Task: estimate the r2SCAN ΔSCF on r2SCAN+rVV10 geometries result for a Zn atom (in HOZn; bonded to O, and to 2 O of the surface) of the adsorbed product of the step O-ZnEt* + H2O → O-Zn(OH)* + C2H6 (earlier: ZnEt2 binds at O-H and loses Et as C2H6) on hydroxylated wz-ZnO(0001) (5.6 μ-OH nm⁻²) (adsorbed at an areal density of 0.92/nm²) (remark: its lab check passed, but had no case like this; the slab has an unscreened polarization field; the slab's own field lowers the top's lines by roughly 0.2 eV against the substrate's; the product may have lower forms).
Answer: zinc 2p3/2 core-electron binding energy shift (ΔCEBE) from the same level in the substrate 0.98 eV and initial-state component of the Zn 2p3/2 binding energy shift with respect to the substrate line 0.87 eV

Q: What does HSE06 ΔSCF on r2SCAN+rVV10 geometries give for a surface Zn atom (bonded to 3 O, and to Cl of the adsorbate; 1.7 Å below the adsorbate-free surface's top heavy atom) beside reacted SiHCl3 (split into Cl2HSi (on O and Zn) and Cl (on Ga)) on bare amorphous InGaZnO4 substrate (adsorbed at an areal density of 0.86/nm²) (remark: its lab check passed, but had no case like this; one small patch, and a learned potential made the glass; other products may be lower)?
A: The zinc 2p3/2 core-electron binding energy shift (ΔCEBE) from the same level in the substrate is 0.48 eV.